First-principles data

- [ReO<sub>3</sub>(C<sub>3</sub>H<sub>3</sub>O<sub>4</sub>)(H<sub>2</sub>O)<sub>2</sub>] (solvent: water), distorted octahedral, singlet, ligand bound by 1 carboxyl O, protonated at carboxyl O; ligand, in any protonation state: malonate: B3LYP-D4/C-PCM with no outer waters Re–O coordination distance for the bound carboxyl group 2.083 Å, rhenium–oxo bond distance 1.715 Å, shortest bond distance between rhenium and an aqua ligand 2.238 Å, Re–H2O bond length (max) 2.259 Å